WC run on TiCrRu4Ir2 [Cmmm] (remark: doubtful: it includes the strain energy of another functional's geometry) finished: mixing energy relative to TiCrIr6 and TiCrRu6 in the P4/mmm structure = -33.46 meV/atom